Relaxed structures from a DFT study of one Ta atom on free-standing monolayer 1H-WSe2 with one W vacancy

They can include metastable forms and reference structures, such as a clean host or a free molecule. Learned potentials proposed many of the starting structures, and made any amorphous part.

A slab (Se54W26), relaxed in r2SCAN+rVV10:
80
Lattice="14.8463 8.5715 0 -14.8463 8.5715 0 0 0 17" pbc="T T F"
Se -0.029 1.972 6.845
Se -4.962 4.76 6.831
Se -1.683 4.817 6.832
Se 1.625 4.817 6.832
Se 4.905 4.76 6.831
Se 8.196 4.756 6.832
Se -9.883 7.606 6.832
Se -6.612 7.614 6.831
Se -3.324 7.645 6.831
Se 3.267 7.645 6.831
Se 6.555 7.614 6.831
Se 9.825 7.606 6.832
Se 13.116 7.596 6.845
Se -0.029 7.653 6.832
Se -8.293 10.475 6.831
Se -4.996 10.477 6.831
Se -1.678 10.502 6.831
Se 1.62 10.502 6.831
Se 4.938 10.477 6.831
Se 8.235 10.475 6.831
Se -3.368 13.313 6.832
Se 3.31 13.313 6.832
Se 6.593 13.327 6.832
Se 1.672 16.168 6.845
Se 3.229 1.888 6.859
Se 11.559 10.46 6.859
Se -0.029 13.388 6.859
W -1.637 2.918 8.501
W 1.579 2.919 8.501
W 4.903 2.855 8.5
W -6.609 5.71 8.5
W -3.335 5.746 8.5
W 3.277 5.746 8.5
W 6.551 5.71 8.5
W 9.84 5.705 8.5
W -0.029 5.755 8.5
W -11.55 8.516 8.501
W 11.492 8.516 8.501
W -8.252 8.572 8.5
W -4.978 8.579 8.5
W -1.677 8.601 8.5
W 1.62 8.601 8.5
W 4.92 8.579 8.5
W 8.194 8.572 8.5
W -6.647 11.426 8.5
W -3.346 11.418 8.5
W 3.288 11.418 8.5
W 6.589 11.426 8.5
W 9.886 11.427 8.5
W -0.029 11.455 8.5
W -1.747 14.302 8.501
W 1.689 14.302 8.501
W 4.949 14.276 8.5
Se 3.23 1.888 10.142
Se 11.559 10.46 10.142
Se -0.029 13.388 10.142
Se -0.029 1.972 10.157
Se -4.962 4.76 10.169
Se -1.682 4.818 10.169
Se 1.625 4.818 10.169
Se 4.905 4.76 10.169
Se 8.196 4.755 10.169
Se -9.882 7.606 10.169
Se -6.612 7.614 10.169
Se -3.324 7.646 10.169
Se 3.267 7.645 10.169
Se 6.555 7.614 10.169
Se 9.825 7.606 10.169
Se 13.116 7.596 10.157
Se -0.029 7.654 10.169
Se -8.293 10.475 10.169
Se -4.996 10.477 10.169
Se -1.678 10.501 10.169
Se 1.62 10.501 10.169
Se 4.938 10.477 10.169
Se 8.235 10.475 10.169
Se -3.368 13.313 10.169
Se 3.311 13.313 10.169
Se 6.593 13.327 10.169
Se 1.672 16.168 10.156
